Simulation summary

formula, symmetry, case, theory, remark, energy relative to the ferromagnetic start [meV per Mn atom]
MnPd8, I4/mmm, spins alternating (110) planes, HSE06, doubtful, 171.0